Simulation summary

[r2SCAN+rVV10] initially bare InP(110), after adsorbing 10.9 I per nm², 1.47 nm² cell (remark: a rebuilt layer, which a real surface needn't reach; from a provisional projection): initial-state average ICOHP of the back bonds to P left unbroken, for surface In that gains 1 added I neighbors = -4.36 eV, mean ICOHP of the intact In–P back bonds after modification, for surface In bonded to 1 added I = -4.12 eV